Computed values

| formula | space group | system | method | remark | result |
|---|---|---|---|---|---|
| MoRu₂Ni | P4/mmm | aluminum dopant on a nickel site (Al_Ni), substituted fraction x = 1/8 | GGA-PBEsol | - | DOS near E_F (about ±0.4 eV) 0.874 states/eV per atom |
| RuCu3Al8 | C222 | - | GGA-PBEsol | - | DOS near E_F (about ±0.4 eV) 0.403 states/eV per atom |
| HfPt₂S₂Se₄ | P3m1 | chlorine dopant on a sulfur site (Cl_S) (next to 3 Hf), substituted fraction x = 1/8 | rVV10 | - | DOS near E_F (about ±0.4 eV) 0.268 states/eV per atom |
| BaW₄O₁₂ | Im3̄m | nitrogen dopant on an oxygen site (N_O), substituted fraction x = 1/24 | r²SCAN | - | DOS near E_F (about ±0.4 eV) 0.140 states/eV per atom |
| Sr₂MgZn | P4/mmm | lithium dopant on a zinc site (Li_Zn), 10% Li-doped | GGA-PBEsol | - | DOS near E_F (about ±0.4 eV) 0.791 states/eV per atom |
| LaCu₄P₃ | P4/mmm | carbon dopant on a phosphorus site (C_P) (4-fold site), substituted fraction x = 1/12 | r²SCAN | - | DOS near E_F (about ±0.4 eV) 0.339 states/eV per atom |
| TiSn2TaSe8 | C2/m | neutral Sn-on-Se antisite (site 3 of 4), 24-atom cell | SCAN+rVV10 | - | DOS near E_F (about ±0.4 eV) 0.372 states/eV per atom |
| Pt3Al | P4/mbm | Zr substituting for Al, 1 in 8 | r²SCAN | - | DOS near E_F (about ±0.4 eV) 0.538 states/eV per atom |
| Zr₂MoCu | Fm3̄m | neutral interstitial hydrogen atom (Hᵢ), 32-atom supercell | HSE | - | DOS near E_F (about ±0.4 eV) 0.573 states/eV per atom |
| Ba₂Ag₃GaAl₄ | P4̄m2 | copper dopant on a silver site (Cu_Ag) (5-fold site), 16.7% Cu-doped | OFR2 | doubtful: this method may have relaxed the cell to another structure than the given one | DOS near E_F (about ±0.4 eV) 0.563 states/eV per atom |
| Ba₂SrPd | Immm | cadmium dopant on a palladium site (Cd_Pd), 20% Cd-doped | GGA-PBEsol | - | DOS near E_F (about ±0.4 eV) 0.921 states/eV per atom |
| Sc2AsSb | P63/mmc | - | GGA-PBEsol | doubtful | DOS near E_F (about ±0.4 eV) 0.293 states/eV per atom |
| Co₆Cu₂AgAl₆ | Fmmm | - | r²SCAN | - | DOS near E_F (about ±0.4 eV) 0.582 states/eV per atom; spin polarization near the Fermi level -51.50 %; max. atomic spin moment m_s 1.491 μB |
| La₅Pb₃S | P6₃/mcm | - | r2SCAN+rVV10+SOC | - | DOS near E_F (about ±0.4 eV) 0.658 states/eV per atom |
| LaRuIn | P31m | neutral La-on-Ru antisite (next to 3 In and 6 La), 27-atom cell | HSE12s | - | DOS near E_F (about ±0.4 eV) 0.582 states/eV per atom |
| Pd2Cu | I4/mmm | Ag substituting for Cu, 1 in 9 | r²SCAN | doubtful | DOS near E_F (about ±0.4 eV) 1.039 states/eV per atom |